First-principles data

ωB97M-V//ωB97X-D3(BJ) gives the gas-phase dissociative ionization e⁻ + BCl2(hfac) → BCl(hfac)⁺ + Cl + 2 e⁻ (hfac: hexafluoroacetylacetonato) (remark: not checked against measurements) a 0 K thermochemical threshold energy of 10.50 eV.
B2GP-PLYP-D3(BJ)//ωB97X-D3(BJ) gives the gas-phase ion-pair formation e⁻ + Mg(NH2)(NHtBu) → Mg(NH2)⁻ + NHtBu⁺ (rearranged) + e⁻ (remark: not checked against measurements) a 0 K thermochemical threshold energy of 7.28 eV.
B2GP-PLYP-D3(BJ)//ωB97X-D3(BJ) predicts that the gas-phase ion-pair formation e⁻ + W(vtms)(CO)4 → W(vtms)(CO)3⁻ (rearranged) + CO⁺ + e⁻ (vtms: vinyltrimethylsilane) (remark: not checked against measurements) has a 0 K thermochemical threshold energy of 14.14 eV.
r2SCAN-D4//ωB97X-D3(BJ) gives the gas-phase dissociative electron attachment e⁻ + Mn(OH)(hfac) → Mn(hfac) + OH⁻ (hfac: hexafluoroacetylacetonato) (remark: not checked against measurements) a 0 K thermochemical threshold energy of 2.59 eV.